DFT (r2SCAN) run on InYSe3 (space group R3c, #161) finished: orientationally averaged electronic relative permittivity εr,∞ = 8.358, zero-frequency electronic refractive index (directional average) = 2.891
r2SCAN+rVV10 run on CsCl-type AlPd finished: atomic volume = 14.1 Å³/atom